First-principles data

r2SCAN+rVV10 gives silver(I) arsenate (Ag$_3$AsO$_4$) in No. 218 an average DOS within approximately ±0.4 eV of the Fermi level of 0.245 states/eV per atom.

r2SCAN+SOC gives Ni$_5$Sn$_7$ in No. 107 an average DOS within approximately ±0.4 eV of the Fermi level of 0.414 states/eV per atom.

HSE12s gives Zr$_4$Ni$_7$Ge$_6$ in No. 229 an average DOS within approximately ±0.4 eV of the Fermi level of 0.617 states/eV per atom.

DFT-HSE06 predicts that Ni$_3$Cu$_3$Sn$_2$ in No. 47 has an average DOS within approximately ±0.4 eV of the Fermi level of 0.350 states/eV per atom.

DFT-r2SCAN predicts that LiRuPb$_2$O$_6$ in No. 14 has an average DOS within approximately ±0.4 eV of the Fermi level of 0.195 states/eV per atom, a degree of spin polarisation around E$_F$ of -10.91 % and a largest local magnetic moment (spin contribution) of 1.209 μ_B.

TM gives Lu$_3$ScCS$_3$ in No. 38 an average DOS within approximately ±0.4 eV of the Fermi level of 0.281 states/eV per atom.

TASK gives Ta substituting for Zr in Hf3Zr3FeBi2 in P-62m (16.7% Ta) an average DOS within approximately ±0.4 eV of the Fermi level of 0.661 states/eV per atom.

MS-B86bl predicts that B2 iron monosilicide has an average DOS within approximately ±0.4 eV of the Fermi level of 0.430 states/eV per atom.